First-principles data

Ba3 Cu2 O5 S2 Sc2 (space group I4/mmm), Pd(Cu) defect, 1-in-4 replacement / SCAN+rVV10 (remark: doubtful: the moment doesn't fit the electron count, so bands are partly filled on this k-mesh) / net spin moment of the cell 0.750 μB / largest spin moment on one atom 0.235 μB
VCoSi (space group R-3m), neutral H interstitial, 24-atom cell / DFT-PBEsol / net spin moment of the cell 1 μB / largest spin moment on one atom 0.144 μB
zinc aluminum telluride (space group P-42m), In(Zn) defect, 1-in-4 replacement / HISS (remark: doubtful) / net spin moment of the cell 0.500 μB / largest spin moment on one atom 0.130 μB
hafnium vanadium tungsten oxide (HfV2WO10) (space group P4), Va(O)^0 defect (next to 1 V), 28-atom simulation cell / DFT-PBEsol / net spin moment of the cell 2 μB / largest spin moment on one atom 0.644 μB